Simulation summary

| formula | space group | method | elastic modulus C$_{13}$ [GPa] | elastic modulus C$_{33}$ [GPa] | elastic modulus C$_{44}$ [GPa] | Poisson's ratio ν$_H$ in the Hill approximation | theoretical Vickers hardness (H$_v$, empirical model) [GPa] |
|---|---|---|---|---|---|---|---|
| Al5B2N7 | R3m | DFT-PBEsol | 89.68 | 566.0 | 103.9 | 0.294 | 16.27 |